At the r2SCAN level, the K2MgMo3O8(10-11) surface in R3m shows a surface energy of 1.26 J/m².
According to r2SCAN, the Ba3Ge3SeSn(210) surface in Pnma has a surface energy of 0.47 J/m².
At the r2SCAN level, the Bi11Cu12GdMgS36Sr11(111) surface in Pm (remark: perhaps lowered by a distortion) shows a surface energy of 0.49 J/m².
According to r2SCAN, the C4Hf2Pb3Zr4(0001) surface in P-6m2 has a surface energy of 0.28 J/m².
According to r2SCAN, the Hf16O48PtZn15(011) surface in P1 (remark: may be polar) has a surface energy of 1.50 J/m².
According to r2SCAN, the (20-1) surface of PdAsO4 in P2/m has a surface energy of 0.64 J/m².
According to r2SCAN, the InO6ScTe(01-11) surface in P321 (remark: may be polar) has a surface energy of 1.35 J/m².
At the r2SCAN level, the (10-11) surface of ThFe3Hg2 in P6/mmm (remark: perhaps lowered by a distortion) shows a surface energy of 0.92 J/m².
According to r2SCAN, the (011) surface of LaNiIr in Imma (no spin) has a surface energy of 1.42 J/m².
According to r2SCAN, the (112) surface of Ni6Zn2C in P4/mmm has a surface energy of 2.09 J/m².
At the r²SCAN+rVV10 level, the (0001) surface of NbSe2 in P63/mmc shows a surface energy of 0.21 J/m².
At the PBEsol level, the Re5W3Zr4(11-23) surface in R-3m shows a surface energy of 3.20 J/m².
At the r2SCAN level, the (10-14) surface of Ti2C in R-3m shows a surface energy of 2.04 J/m².
According to r²SCAN+U+rVV10, the cubic CuLaO3(210) surface has a surface energy of 1.69 J/m².
At the r2SCAN level, the La2OSn(11-21) surface in P3121 shows a surface energy of 0.84 J/m².
According to r2SCAN, the (001) surface of HP2O3 in P1 (another cut) has a surface energy of 0.02 J/m².